First-principles data

Within HSE06, V_O with H and F added, near the amorphous SiO$_2$/amorphous InGaZnO$_4$ interface (in the amorphous SiO$_2$, 0.3 Å away from interface 1) (remark: one site in one model; a nearby site is lower; a lower state of another sort isn't counted; not checked against measurements) is found to have a binding energy (positive if bound) relative to a free H atom and a free F atom (charge +2 before and after) of 8.79 eV, a binding energy (positive if bound) relative to a free H atom and a free F atom (Fermi level at the VBM of amorphous InGaZnO4) of 8.79 eV, a binding energy (positive if bound) relative to a free H atom and a free F atom (Fermi level at mid-gap of amorphous InGaZnO4) of 8.79 eV and a binding energy (positive if bound) relative to a free H atom and a free F atom (Fermi level at the CBM of amorphous InGaZnO4) of 8.79 eV.

Within HISS, a regular As-As bond with added H and F near the interface of Al2O3 on As-terminated In0.5Ga0.5As(001) (depth 1.2 Å in the In$_{0.5}$Ga$_{0.5}$As, upper As-terminated (001) face against Al$_2$O$_3$, interface 1) (remark: one site in one model; includes a wider rearrangement of the stack; not checked against measurements) is found to have a binding energy (positive if bound) relative to a free H atom and a free F atom (charge +1 before and after) of 7.61 eV, a binding energy (positive if bound) relative to a free H atom and a free F atom (charge 0 before and after) of 7.80 eV, a binding energy (positive if bound) relative to a free H atom and a free F atom (Fermi level at the VBM of In0.5Ga0.5As) of 7.73 eV, a binding energy (positive if bound) relative to a free H atom and a free F atom (Fermi level at mid-gap of In0.5Ga0.5As) of 7.80 eV and a binding energy (positive if bound) relative to a free H atom and a free F atom (Fermi level at the CBM of In0.5Ga0.5As) of 7.80 eV.

Within HSE06, an N vacancy with added H and F near the interface of Si3N4 on Si(001) (0.1 Å into the Si from interface 1) (remark: one site in one model; not checked against measurements) is found to have a binding energy (positive if bound) relative to a free H atom and a free F atom (charge +1 before and after) of 8.76 eV, a binding energy (positive if bound) relative to a free H atom and a free F atom (charge 0 before and after) of 8.45 eV, a binding energy (positive if bound) relative to a free H atom and a free F atom (charge -1 before and after) of 7.98 eV, a binding energy (positive if bound) relative to a free H atom and a free F atom (Fermi level at the VBM of Si) of 8.76 eV, a binding energy (positive if bound) relative to a free H atom and a free F atom (Fermi level at mid-gap of Si) of 8.55 eV and a binding energy (positive if bound) relative to a free H atom and a free F atom (Fermi level at the CBM of Si) of 8.12 eV.